First-principles data

compound & functional & remark & migration barrier of the pair of substitutional Sc and a vacancy on Ru sites (along [1-100]) [eV] & migration barrier of the pair of substitutional Sc and a vacancy on Ru sites (along [11-2-6]) [eV] \\
\hline
Sc diffusion along the (11-21)[1-100] symmetric tilt grain boundary in hcp Ru & GGA-PBEsol & the same calculation in r2SCAN missed its lab check & 1.99 & 1.99 \\